Simulation summary

## Au3Ni3Sn2 (Pm, monoclinic)
rSCAN results
remark: doubtful: it includes the strain energy of another functional's geometry
formation energy from the elements: 0.01 eV atom⁻¹